Computed values

At the DFT (r2SCAN) level, recoil-free γ-ray resonance absorption by neptunium-237 in Ca<sub>3</sub>NpN<sub>4</sub> [I4/mmm, no. 139] shows an isomer shift (IS) at the Np site relative to NpAl<sub>2</sub> of -46 mm/s.
According to r2SCAN+rVV10, recoil-free γ-ray resonance absorption by neptunium-237 in K<sub>4</sub>InNp<sub>3</sub>Se<sub>8</sub> [R-3m, no. 166] has an isomer shift (IS) at the Np site relative to NpAl<sub>2</sub> of 22 mm/s.
At the r2SCAN+rVV10 level, the 237Np Mössbauer spectrum of Na2YNpSe4 [P2/m] shows an isomer shift (IS) at the Np site relative to NpAl<sub>2</sub> of 23 mm/s.
According to DFT (r2SCAN), recoil-free γ-ray resonance absorption by neptunium-237 in Fr<sub>2</sub>NpO<sub>3</sub> [Cmc2<sub>1</sub>, no. 36] has an isomer shift (IS) at the Np site relative to NpAl<sub>2</sub> of -19 mm/s.
According to DFT (r2SCAN), recoil-free γ-ray resonance absorption by neptunium-237 in filled skutterudite NpFe<sub>4</sub>P<sub>12</sub> has an isomer shift (IS) at the Np site relative to NpAl<sub>2</sub> of 13 mm/s and a signed quadrupole coupling constant (QCC) of Np of 0.00 mm/s.
At the DFT (r2SCAN) level, recoil-free γ-ray resonance absorption by neptunium-237 in CdNp<sub>2</sub>F<sub>11</sub> [Ibam, no. 72] shows an isomer shift (IS) at the Np site relative to NpAl<sub>2</sub> of -23 mm/s.
According to DFT (r2SCAN), recoil-free γ-ray resonance absorption by neptunium-237 in NpPuS<sub>3</sub> [Pnma, no. 62] has an isomer shift (IS) at the Np site relative to NpAl<sub>2</sub> of 21 mm/s.
At the r2SCAN+rVV10 level, the 237Np Mössbauer spectrum of K3Pb2NpTe6 [C2/m] shows an isomer shift (IS) at the Np site relative to NpAl<sub>2</sub> of 1 mm/s.
At the DFT (r2SCAN) level, recoil-free γ-ray resonance absorption by neptunium-237 in Na<sub>2</sub>NpSnS<sub>4</sub> [P2/m, no. 10] shows an isomer shift (IS) at the Np site relative to NpAl<sub>2</sub> of -1 mm/s.
At the DFT (r2SCAN) level, recoil-free γ-ray resonance absorption by neptunium-237 in InNpCl<sub>5</sub> [C2/c, no. 15] shows an isomer shift (IS) at the Np site relative to NpAl<sub>2</sub> of -2 mm/s.
At the r2SCAN+rVV10 level, recoil-free γ-ray resonance absorption by neptunium-237 in K<sub>2</sub>NpTe<sub>3</sub> [C2/m, no. 12] shows an isomer shift (IS) at the Np site relative to NpAl<sub>2</sub> of 5 mm/s.
According to r2SCAN+rVV10, recoil-free γ-ray resonance absorption by neptunium-237 in Rb<sub>3</sub>Np<sub>3</sub>ZrSe<sub>8</sub> [R-3m, no. 166] has an isomer shift (IS) at the Np site relative to NpAl<sub>2</sub> of 23 mm/s.